Computed values

- spinel zinc rhodium oxide: r2SCAN meta-GGA (remark: doubtful) ΔE<sub>f</sub> -1.2 eV per atom